Calculated properties

When an osmium substitutional on tin in rutile SnO2 (charge +1, spin 3/2, about D2h symmetry, nucleus: Os with 6 O at 1.96 to 1.98 Å, part of the defect and with the most spin) is calculated with r2SCAN on HSE06 geometries (remark: transition-metal guests' couplings missed their lab check; the orbital term is left out, and may be large; the isotropic part lacks core polarization; in a test radical the isotropic part was over 25% off the all-electron value), the dipolar hyperfine coupling constant T of ¹⁸⁹Os (A_∥ = A_iso + 2T) is 1.68 MHz.

When an osmium substitutional on aluminum in sapphire (Al2O3) (charge +3, spin 1, about C1 symmetry, nucleus: Os with 6 O at 1.83 to 1.96 Å, part of the defect and with the most spin) is calculated with PBEsol on HSE06 geometries (remark: transition-metal guests' couplings missed their lab check; the orbital term is left out, and may be large; the isotropic part lacks core polarization), the dipolar hyperfine coupling constant T of ¹⁸⁹Os (A_∥ = A_iso + 2T) is 33.6 MHz.